{"compound": "MgNi2Cu3", "space_group": "P6/mmm, No. 191", "method": "r2SCAN", "unscreened plasma energy of the conduction electrons [eV]": 4.91, "minimum unscreened plasma energy over polarizations [eV]": 4.53, "lowest plasmon frequency [eV]": 10.56, "LSPR quality factor −ε′/ε″ (λ = 633 nm)": 0.34, "fraction of incident sunlight absorbed by an opaque specimen [%]": 36, "visible light transmittance of a 10 nm film [%]": 30}
{"compound": "Sr3ZrTi2O9", "space_group": "P-3m1", "method": "r2SCAN shifted to the HSE06 gap", "long-wavelength limit of the optical refractive index n∞": 2.13, "electronic dielectric constant": 4.53, "index of refraction at 589 nm": 2.19, "double refraction at long wavelengths": 0.001, "refractive-index anisotropy at 589 nm": 0.000, "Vd": 23}
{"compound": "Nb4CoNi", "space_group": "I422, No. 97", "method": "r2SCAN", "mean Bader charge on niobium atoms [e]": 0.59, "mean Bader charge on cobalt atoms [e]": -1.15, "mean Bader charge on nickel atoms [e]": -1.21}
{"compound": "Ba3Mn2PtO9", "space_group": "R-3m, No. 166", "method": "r2SCAN", "average on-site plus induced spin moment μs per Mn [Bohr magnetons]": 2.9}